PBEsol predicts that the (11-20) surface of ScAgS2 (R3m) (7.4 Å film) has an average nearest-neighbour interatomic distance of 2.430 angstrom, a vertical distance between the film's topmost and bottommost nuclei of 5.944 angstrom and a shortest interatomic distance of 2.406 angstrom.

PBE predicts that a (010)-oriented surface of PbSn3O8 (No. 65) (thickness t = 10.4 Å) has an average nearest-neighbour interatomic distance of 2.068 angstrom, a vertical distance between the film's topmost and bottommost nuclei of 9.586 angstrom and a shortest interatomic distance of 2.013 angstrom.

PBEsol predicts that the (10-10) surface of ZrTaN2 (P-3m1) (10.4 Å film) has an average nearest-neighbour interatomic distance of 2.170 angstrom, a vertical distance between the film's topmost and bottommost nuclei of 8.998 angstrom and a shortest interatomic distance of 2.088 angstrom.

PBE+D3(BJ) predicts that a sheet of 2H-SnS2 (P-3m1) (3 layers) has an average nearest-neighbour interatomic distance of 2.583 angstrom, an out-of-plane distance between the outermost atoms of 14.62 angstrom and an average interlayer spacing of 5.828 angstrom.

PBE gives a (110)-oriented surface of ordered Sc0.75In0.25N (No. 123) (thickness t = 4.6 Å) an average nearest-neighbour interatomic distance of 2.158 angstrom, a vertical distance between the film's topmost and bottommost nuclei of 2.414 angstrom and a shortest interatomic distance of 2.114 angstrom.

PBE gives a (110) film of NiAl (approximately 14 Å thick, with Ti on the outermost Al sites) an average nearest-neighbour interatomic distance of 2.486 angstrom, an out-of-plane distance between the outermost atoms of 12.66 angstrom and a nearest-neighbour separation between a substitutional atom and the host film of 2.522 angstrom.

PBE predicts that a (001)-oriented surface of IrCoGeSi (No. 4) (thickness t = 9.6 Å) has an average nearest-neighbour interatomic distance of 2.339 angstrom, a vertical distance between the film's topmost and bottommost nuclei of 8.880 angstrom and a shortest interatomic distance of 2.245 angstrom.

LDA gives the (11-20) surface of LuCoTeSe (P3m1) (5.6 Å film) an average nearest-neighbour interatomic distance of 2.443 angstrom, a vertical distance between the film's topmost and bottommost nuclei of 4.006 angstrom and a shortest interatomic distance of 2.238 angstrom.

PBE predicts that a (11-20)-oriented surface of Mo3CrN4 (No. 187) (thickness t = 7.0 Å) (remark: doubtful) has an average nearest-neighbour interatomic distance of 2.042 angstrom, a vertical distance between the film's topmost and bottommost nuclei of 5.656 angstrom and a shortest interatomic distance of 1.890 angstrom.

PBE predicts that a (100)-oriented surface of RuIrCo (No. 44) (thickness t = 4.0 Å) has an average nearest-neighbour interatomic distance of 2.467 angstrom, a vertical distance between the film's topmost and bottommost nuclei of 2.489 angstrom and a shortest interatomic distance of 2.380 angstrom.

PBE+D3(BJ) gives a sheet of BiVC2 (No. 156) (1L) an average nearest-neighbour interatomic distance of 2.100 angstrom, an out-of-plane distance between the outermost atoms of 8.625 angstrom and a unit-cell edge length a of 3.464 angstrom.

PBEsol gives a (0001)-oriented surface of LaAu3 (No. 194) (thickness t = 4.7 Å) an average nearest-neighbour interatomic distance of 2.983 angstrom, a vertical distance between the film's topmost and bottommost nuclei of 2.429 angstrom and a shortest interatomic distance of 2.982 angstrom.